Computed values

| crystal | case | functional | remark | result |
|---|---|---|---|---|
| SiH<sub>2</sub>I<sub>2</sub>* → SiHI<sub>2</sub>* + H* over Si-terminated tetragonal WSi<sub>2</sub>(112) in the presence of 4.0 N(CH<sub>3</sub>)<sub>2</sub> per nm² | slab cell with a surface area of 1.24 nm² | rev-vdW-DF2 | the barrier may be too low, as DFT didn't follow the whole path | silicon-hydrogen distance in the activated complex (bond being broken) 2.07 angstrom; imaginary frequency of the transition state (magnitude, rigid slab) 283 1/cm; net charge on the adsorbate at the saddle point (Bader partitioning) -0.56 e; ΔZPE‡ (forward) -0.13 eV |
| the reaction SiH3N(CH3)2* → SiH2N(CH3)2* + H* on Ni/Si-terminated NiSi(111) precovered with 1.9 acac per nm² | 1.54 nm² cell, acac: acetylacetonate | rev-vdW-DF2 | the saddle has no imaginary mode on a rigid slab | silicon-hydrogen distance in the activated complex (bond being broken) 1.97 angstrom; net charge on the adsorbate at the saddle point (Bader partitioning) 0.03 e; ΔZPE‡ (forward) -0.06 eV |
| SiH<sub>2</sub>Cl<sub>2</sub>* → SiHCl<sub>2</sub>* + H* step on a CoSi(100) slab with Co/Si termination and 1.3 iPr-amd per nm² already adsorbed | 1.56 nm² cell, iPr-amd: N,N'-diisopropylacetamidinate | rev-vdW-DF2 | - | silicon-hydrogen distance in the activated complex (bond being broken) 2.64 angstrom; imaginary frequency of the transition state (magnitude, rigid slab) 443 1/cm; net charge on the adsorbate at the saddle point (Bader partitioning) -0.50 e; ΔZPE‡ (forward) -0.07 eV |
| the reaction SiHCl3* → SiCl3* + H* on Si-terminated tetragonal MoSi2(112) precovered with 5.6 I per nm² | 1.24 nm² cell | rev-vdW-DF2 | the barrier may be too high, as the path starts above the reactants' lowest state; the surface itself rearranges; the layer rearranges into a higher form than its reference, and a lower one may exist; the search may have missed a lower arrangement of the layer | silicon-hydrogen distance in the activated complex (bond being broken) 2.16 angstrom; imaginary frequency of the transition state (magnitude, rigid slab) 979 1/cm; net charge on the adsorbate at the saddle point (Bader partitioning) -0.64 e; ΔZPE‡ (forward) -0.10 eV |